{"compound": "amorphous form of Ga2O3", "system": "O atom (neighbours Ga at 1.82 Å (which has 3 O), Ga at 1.93 Å (5 O), Ga at 1.96 Å (6 O); 3.02 Å from the defect) at an O vacancy (charge +1; the missing O was bonded to 2 Ga; nearest metals Ga at 1.8 Å, Ga at 1.9 Å, Ga at 2.6 Å, Ga at 3.6 Å and Ga at 3.6 Å)", "method": "LAK on r2SCAN geometries", "remark": "a learned potential made the glass; the structure isn't a minimum in HSE06; this form is never the stable one in HSE06", "atomic s spin population ρs in the PAW sphere [electrons]": 0.005, "p-electron spin moment of the atom within its PAW sphere [electrons]": 0.105}
{"compound": "m-HfO2", "system": "point defect Fe_Hf, charge 0, spin 2, about C1 symmetry, nucleus: Fe with 6 O at 1.82 to 2.26 Å, part of the defect and with the most spin", "method": "HSE06 hybrid DFT", "remark": "transition-metal guests' couplings missed their lab check; the ground state is unsure; the orbital term is left out, and may be large", "⁵⁷Fe hyperfine principal value of smallest magnitude [MHz]": -11.1, "principal value of A(⁵⁷Fe) with the middle absolute value [MHz]": -18.6, "largest-magnitude principal value of the ⁵⁷Fe hyperfine tensor [MHz]": -19.9, "core-polarization contribution to the ⁵⁷Fe isotropic hyperfine coupling constant [MHz]": -32.6}
{"compound": "pristine monoclinic ZrO2(-111)", "system": "S atom (bonded to H and C, and to Zr of the surface; donating an H bond to O) of intact adsorbed EtSH, surface coverage 0.75 nm⁻²", "method": "r2SCAN ΔSCF on r2SCAN+rVV10 geometries", "remark": "not checked against measurements", "shift in sulfur 2p3/2 binding energy from that of sulfur bonded to hydrogen and carbon in ethanethiol vapour [eV]": -0.87, "initial-state part of the S 2p3/2 shift (relative to S bonded to H and C in gaseous EtSH) [eV]": 0.85, "final-state (screening) part of the S 2p3/2 shift (relative to S bonded to H and C in gaseous EtSH) [eV]": -1.72}
{"compound": "an adlayer of CH2CHCHCH2 on Rh(111)", "system": "1.01 nm² cell", "method": "optB88-vdW//rev-vdW-DF2", "remark": "at best metastable in rev-vdW-DF2; a forced packing, past saturation", "average chemisorption or physisorption energy per adsorbate at 5.0 per nm², negative if bound [eV]": -0.77}
{"compound": "gas-phase reaction Sc(NMe2)3 → ScH(NMe2)2 + MeN=CH2", "method": "CCSD(T)//PBE0-D3(BJ)", "remark": "not checked against measurements; the saddle lies below the separated products", "ΔH‡ (298 K), one step [kJ mol⁻¹]": 109.5}
{"compound": "CoSi2", "space_group": "Fm-3m, #225", "system": "fluorite-type structure, in uniaxial strain normal to (100), lateral lattice held", "method": "r2SCAN meta-GGA", "remark": "run without spin, though a magnetic state lies lower at the highest stress; past the first instability in r2SCAN", "strain energy at 45% tensile strain [meV/atom]": 928.9, "strain energy at 48% tensile strain [meV/atom]": 1016.1, "strain energy at 51% tensile strain [meV/atom]": 1103.4, "strain energy at 54% tensile strain [meV/atom]": 1190.6, "strain energy at 57% tensile strain [meV/atom]": 1277.2, "strain energy at 60% tensile strain [meV/atom]": 1363.0}
{"compound": "an O vacancy in amorphous In-Ga-Zn oxide (In:Ga:Zn = 10:1:1)", "system": "mean over samples, Fermi level at the conduction band minimum, against ½O2", "method": "DD-PBE0", "remark": "a learned potential made the glass; not checked against measurements", "ΔEf(min) + ΔEm(long-range) for charge state +2 [eV]": 3.01}
{"compound": "bare Ru(0001)", "system": "reaction SiH2(NEt2)2 → SiH(NEt2)2* + H* (SiH2(NEt2)2 = bis(diethylamino)silane) at a full inhibitor layer of aniline (bound by aniline → C6H6N* + ½ H2; 1.9 per nm²), less one molecule per cell,, 1.57 nm² cell", "method": "r2SCAN+rVV10", "remark": "not checked against measurements; from a constrained structure, not a true saddle", "ETS − E(separated reactants) [eV]": -3.86}
{"compound": "product complex for the gas-phase ligand-exchange reaction RhCl(PF3)2 + AlH3 → RhH(PF3)2 + AlH2Cl", "system": "spin singlet", "method": "PBE0-D3(BJ)//ωB97X-D3(BJ)", "remark": "not checked against measurements", "ΔH_298 with respect to the isolated reactants [kJ mol⁻¹]": -286.9}
{"compound": "3C-SiC", "system": "point defect C_i, ground-state configuration in each charge state", "method": "r2SCAN meta-GGA", "remark": "the spin is unsure; not checked against measurements", "lowest principal value of the force dipole tensor at defect charge q = 0 (positive when it dilates the crystal) [eV]": 13.9, "median of the three elastic dipole tensor eigenvalues for the defect with charge 0 (positive when the crystal tends to expand) [eV]": 13.9, "maximum eigenvalue of the elastic dipole tensor Pij for q = 0 (positive = expansive) [eV]": 28.3}
{"compound": "Al(CH2CHCH2)(CH3)2* → Al(CH3)2* + CH2CHCH2* on Al/Ni-terminated NiAl(110)", "method": "rev-vdW-DF2", "remark": "the saddle has no imaginary mode on a rigid slab", "Al-C bond length in the transition state (breaking bond) [angstrom]": 2.34, "net Bader charge of the adsorbate at the transition state [e]": -0.11, "E_ZPE(TS) − E_ZPE(IS) [eV]": -0.01}
{"compound": "InGaZnO4 (R3m) containing 1.4×10²¹ cm⁻³ of W_Ga defects (11.1% of Ga sites)", "system": "periodically doped crystal, Ga and Zn segregated by layer, neutral dopants in a Cs configuration, cell held at the pristine r2SCAN size and shape, no spin-orbit interaction", "method": "TASK on r2SCAN geometries", "remark": "the same calculation in HSE06 missed its lab check; another form is close in energy, and other methods may prefer it", "Moss–Burstein shift from rigid-band filling of the pure host to the same electron concentration [eV]": 1.265, "optical effective mass of the undoped host in the rigid-band approximation at the same electron concentration [m0]": 0.476, "unscreened ħω_p (undoped host, rigid bands, same electron concentration) [eV]": 1.99}
{"compound": "pristine Ru(0001) compared to a-SiO2 with a surface OH density of 4.1 per nm²", "system": "initial uptake of tricarbonyl(trimethylenemethane)ruthenium after the inhibitor benzenethiol (100 Pa; a full layer wherever it stays), gas-phase precursor at a pressure of 10 Pa", "method": "transition-state theory on r2SCAN+rVV10 (no better than guessing on published processes)", "remark": "this method missed its lab check on sticking probabilities; first steps on ideal surfaces, not a film's selectivity; one patch of a glass that a learned potential made; the limits are for a further step that takes 1 s or no time; the reference surface relaxed to a lower form; the slab has a lower form; this approach missed its lab check on selectivity; uptake on Ru(0001) is rough", "lower limit of log_10[R_uptake(Ru(0001))/R_uptake(SiO2)] at 250 °C": -3.9, "lower limit of log_10[R_uptake(Ru(0001))/R_uptake(SiO2)] at 350 °C": -3.2, "upper bound of log_10(r_Ru(0001)/r_SiO2), r = uptake rate, at 250 °C": -2.4, "upper bound of log_10(r_Ru(0001)/r_SiO2), r = uptake rate, at 350 °C": 0.1}
{"compound": "bare (0001) surface of α-Al2O3", "system": "Si atom (in C2H7Si; bonded to H and 2 C, and to O of the surface) of reacted SiHMe3 (split into C2H7Si (on Al and O) and CH3 (on Al)), surface coverage 0.73 nm⁻²", "method": "r2SCAN+rVV10", "remark": "other products may be lower", "bonded Si–H distance [angstrom]": 1.57, "bonded Si–C distance [angstrom]": 1.86, "length of the Si-O bond to the substrate [angstrom]": 1.68, "height z (z = 0 at the top heavy atom of the adsorbate-free surface) [angstrom]": 1.8}
{"compound": "gas-phase reaction [AlHCl2]2 → 2 AlHCl2", "method": "ωB97M-V//PBE0-D3(BJ)", "remark": "not checked against measurements", "heat of dissociation at 298 K [kJ mol⁻¹]": 123.7, "free energy change ΔG for the reaction at 298 K, 1 bar [kJ mol⁻¹]": 72, "free energy change ΔG for the reaction at 500 K, 1 bar [kJ mol⁻¹]": 36, "free energy change ΔG for the reaction at 700 K, 1 bar [kJ mol⁻¹]": 1}
{"compound": "one Sb atom on suspended single-layer 1H-WSe2 with one O substituting for Se on the upper side", "method": "HSE06+rVV10 on r2SCAN+rVV10 geometries", "remark": "not checked against measurements; assumes that the spin changes freely", "penetration barrier from above, relative to the landing site [eV]": 4.91, "ΔE‡ for upward passage through the sheet, relative to the landing site on the lower face [eV]": 4.75}
{"compound": "the gas-phase reaction SiBr(NMe2)3 → Si(NMe2)3 + Br", "method": "CCSD(T)//PBE0-D3(BJ)", "enthalpy of bond dissociation at 298 K [kJ mol⁻¹]": 425.6}
{"compound": "interstitial H near the interface of Al2O3 on As-terminated In0.5Ga0.5As(001)", "system": "in In0.5Ga0.5As, 1.6 Å from interface 2 (lower As-terminated In0.5Ga0.5As(001) face/Al2O3), bonded to 1 As for q = +1 and 1 As for q = -1", "method": "TASK", "remark": "one site in one model; not converged with the cell's size; the same calculation in HSE06 missed its lab check", "defect effective U parameter centered on charge state 0 [eV]": -0.17}
{"compound": "rutile TiO2 with 2 Y_Ti and 1 V_O per 8-f.u. cell", "system": "lowest arrangement found, (110) film clamped to the lattice of SnO2, space group Imm2, the ideal rutile cell's axes a ≤ b, single domain at 0 K and fixed strain", "method": "DFT (PBEsol)", "remark": "the same calculation in r2SCAN+rVV10 missed its lab check; for one orientation of the dopants; undoped rutile TiO2 comes out much too soft", "orientationally averaged static dielectric constant": 52.5, "static dielectric constant perpendicular to the film": 14.3, "static κ along the a axis": 39.8, "b-axis static k value": 39.8, "static dielectric constant along c": 78.0}
{"compound": "indium zinc oxide (amorphous, 1 In per 1 Zn)", "system": "In atom (bonded to 6 O at 2.14 to 2.28 Å), melt-quench model no. 4, without defects", "method": "LAK on r2SCAN geometries", "remark": "such values missed their lab check, which had only other elements; a learned potential made the glass", "C_Q (e²qQ/h) of ¹¹⁵In [MHz]": 126}
{"compound": "one added water molecule (whole or as two hydroxyls) in amorphous Ga-Zn oxide (Ga:Zn = 1:5)", "system": "at a site beside a void where it rests at charge 0 as two hydroxyls, with O bonded to Zn at 1.95 Å, Zn at 1.96 Å, and O bonded to Zn at 2.02 Å, Ga at 2.05 Å, Zn at 2.06 Å", "method": "HISS", "remark": "a learned potential made the glass; not checked against measurements, and a related check on crystals missed; one site in one model", "E_2OH − E_molecule [eV]": -1.23}
{"compound": "threefold-coordinated Si atom (O_3≡Si•) near the interface of SiO2 on Si(001) (model 3)", "system": "3.6 Å into the amorphous SiO2 from interface 2, total charge 0, reaction: Si• + NH3 → Si-NH2 + H", "method": "LC-ωPBE", "remark": "one path at one site in one model; the bonds that change differ from those named; not checked against measurements", "saddle-point energy relative to the neutral dangling bond and NH3 at infinite separation [eV]": 0.46}
{"compound": "*SiHI → *SiI + *H on NbSi2(10-12) (Si-terminated)", "method": "harmonic transition-state theory on RPBE//rev-vdW-DF2", "log10 of the forward rate coefficient in s⁻¹ at 200 °C": 13.0, "log10 of the forward rate coefficient in s⁻¹ at 300 °C": 13.1, "log10 of the forward rate coefficient in s⁻¹ at 400 °C": 13.1}
{"compound": "CH3CH2CH2CH2 adsorbed on Al-terminated γ-TiAl(110)", "method": "RPBE//rev-vdW-DF2", "remark": "the same calculation in rev-vdW-DF2 missed its lab check", "formation energy (reference species: CH4(g), H2(g)) [eV]": 3.40}
{"compound": "water-induced Si–O bond scission in aqueous Si(OH)3-OSiH3 (a molecular model of SiO2)", "system": "no further explicit waters, etchant at 1 mol/L, an alternative to the lowest path found, direct path with no adduct", "method": "DLPNO-CCSD(T)/CBS//B3LYP-D4 plus ωB97M-V/SMD solvation", "remark": "this method missed its lab check", "Gibbs free energy barrier at 25 °C (largest rise from the reactants or any preceding minimum) [kJ mol⁻¹]": 154.7}
{"compound": "InGaZnO4", "space_group": "P2/m, #10", "system": "point defect Ag_Ga, Ga and Zn ordered in rows, charge -1, spin 1/2, about Cs symmetry, nucleus: O with 1 Ga at 1.82 Å, 2 Zn at 1.92 to 2.13 Å and 1 Ag at 2.22 Å, 2.22 Å from the atom with the most spin, mean of 2 alike", "method": "r2SCAN on HSE06 geometries", "local spin population from Voronoi analysis [electrons]": 0.070}
{"compound": "gas-phase reaction Zr(iPr)(OMe)3 → ZrH(OMe)3 + propene", "method": "CCSD(T)//PBE0-D3(BJ)", "remark": "not checked against measurements", "reaction enthalpy ΔHr at T = 298 K [kJ mol⁻¹]": 99.9}
{"compound": "atomic F adsorbed on bare zinc-blende ZnS(110)", "system": "coverage of 0.82 nm⁻²", "method": "r2SCAN+rVV10", "remark": "a bond of the surface opens", "adsorbate net charge from Bader analysis [e]": -0.80, "vacuum-level change caused by the adsorbate [eV]": -0.01, "modulus of the adsorbate's Hirshfeld-projected spin magnetic moment [μ_B]": 0.00}
{"compound": "aqueous conversion of [MoOF(OH)4]²⁻ (distorted octahedral, doublet) to [MoO2F(OH)2]²⁻ (trigonal bipyramidal, doublet)", "system": "water in the balanced reaction taken as liquid", "method": "LC-ωPBE-D3(BJ)/SMD//B3LYP-D4 with no outer waters", "remark": "not checked against measurements", "ΔG⦵ at 25 °C [kJ mol⁻¹]": -0.1}
{"compound": "Mo-doped nonpolar orthorhombic ZrO2 (Pbcn) with 12.5% Mo and 6.25% compensating vacancies, both as fractions of the cation sites", "system": "stress-free, Zr26Mo4O64 SQS supercell, one configuration", "method": "r2SCAN+rVV10", "remark": "not checked against measurements", "relative energy with respect to the ferroelectric Pca2_1 phase [meV per formula unit]": 19.4}
{"compound": "polar orthorhombic ZrO2 doped with 3.12% Ca (cation-site basis) with both compensating (1.56%) and uncompensated (3.12%) vacancies on the O sites", "system": "stress-free, Zr31CaO61 SQS supercell, one configuration", "method": "DFT (PBEsol)", "remark": "not checked against measurements", "mean static relative permittivity at constant strain": 27.3, "mean high-frequency relative permittivity": 5.96, "static relative permittivity εr along the long axis a at constant strain": 22.8, "strain-clamped static dielectric constant εbb": 28.2, "static dielectric constant parallel to the polarization axis c at constant strain": 30.8}
{"compound": "clean Si(111)-2×2 with adatoms", "system": "reaction H2O(g) → OH* + H* (dissociative adsorption; OH goes to the Si adatom and H to the Si rest atom) at an adatom and the nearest rest atom (bare Si and bare Si), computational cell spanning 1.54 nm^2", "method": "HSE06-D3(BJ)//r2SCAN+rVV10", "remark": "its k-points omit Γ, so the gap may be too wide", "calculated gap between the highest occupied and lowest unoccupied levels of the unreacted thin slab (surface states included) [eV]": 1.12, "E_HOMO (slab, vs. vacuum, before reaction) [eV]": -5.25, "energy of the slab's lowest unoccupied state relative to the vacuum level before reaction [eV]": -4.13, "calculated gap between the highest occupied and lowest unoccupied levels of the thin slab at the transition state (surface states included) [eV]": 1.05, "calculated thin-slab Eg including surface states in the adsorbed-product state [eV]": 1.03}